DFT results

OH-terminated α-cristobalite SiO₂(101) with 4.9 single Si-OH groups per nm², band of the Hf-Cl stretch of Cl bonded to Hf (mixed with the Hf-O stretch of OH bonded to Hf and Si; the lower in wavenumber of 2 such; one mode per cell) at the reacting site after the step O-HfCl3* + MeOH → O-HfCl2(OMe)* + HCl (earlier: HfCl4 binds at O-H and loses Cl as HCl), slab model with a cell area of 1.6 nm²; rev-vdW-DF2 (remark: such values missed their lab check in r2SCAN+rVV10; the product may have lower forms; less sure, as it couples to atoms that were held); harmonic wavenumber: 318 1/cm